Calculated properties

According to DFT (PBEsol), Ga3In4Sb7 (R3m) (R3m-ordered, unlike-pair fraction 29%) has a formation energy of -0.07 eV per atom. At the DFT (PBE) level, TaNb5C6 (P-6) (+2% biaxial strain in the (0001) plane, other dimensions held) shows a density of states within about 0.4 eV of the Fermi level of 0.543 states/eV per atom. According to r2SCAN+rVV10, Ga3PSb2 (Imm2) ((010)-plane biaxial strain: -1.2%) has a volume of 25.0 Å³ per atom. At the r2SCAN meta-GGA level, Nb2Ta2CN3 (Cm) (uniaxially strained by +3% along [100]) shows a longest distance from N to its first shell of neighbours of 2.336 Å and a mean transverse strain of -1.009 %.